Calculated properties

With DFT-r2SCAN, we obtain for Ir-193 Moessbauer spectrometry of Ir₂V₂Y in I4/mmm a Mössbauer quadrupole splitting of iridium of -2.95 mm/s, an electric field gradient V_zz at Ir of -19.1 ×10²¹ V/m² and a quadrupole asymmetry parameter for iridium of 0.00. With r²SCAN+rVV10, we obtain for HfHg₃Te₂F₆ in P-3m1 an absolute value of the nuclear quadrupole coupling constant of hafnium of 704 MHz and a highest NQR transition frequency for Hf of 151 MHz.